First-principles data

Task: estimate the DFT (r2SCAN) result for an In atom (bonded to 5 O and 1 H; to 6 O without the defect; 1.92 Å from the defect) at an O vacancy holding two H (charge 0; as two H on metals; the missing O was bonded to 3 In and 1 Ga; nearest metals Ga at 1.8 Å, In at 2.3 Å, In at 2.7 Å, In at 2.7 Å and In at 3.4 Å) in amorphous In-Ga-Zn-O (In:Ga:Zn = 3:1:1) (remark: not checked against measurements; a learned potential made the glass; with the core hole its sign may differ).
Answer: In 1s XPS binding energy shift (initial-state approximation) referenced to the mean of all In sites in the defect-free film -0.22 eV and defect-induced initial-state shift in the In 1s binding energy of the same atom 0.06 eV

Q: What does DFT (r2SCAN) give for an In atom (bonded to 5 O; 3.46 Å from the defect) at interstitial H (charge -1; as a hydroxyl; nearest metals In at 2.7 Å, In at 2.8 Å, Ga at 3.2 Å, In at 3.5 Å and Zn at 3.5 Å) in amorphous InGaZnO$_4$ generated with a cooling rate of 270 K/ps (remark: not checked against measurements; a learned potential made the glass; it may ionize in a larger cell; metals trap two of the electrons, and in HSE06 such forms are almost never as stable as charge +1; without the cell's charged background, about 0.2 eV higher per unit of positive charge; with the core hole its sign may differ)?
A: The In 1s XPS binding energy shift (initial-state approximation) referenced to the mean of all In sites in the defect-free film is -0.22 eV and the defect-induced initial-state shift in the In 1s binding energy of the same atom is 0.04 eV.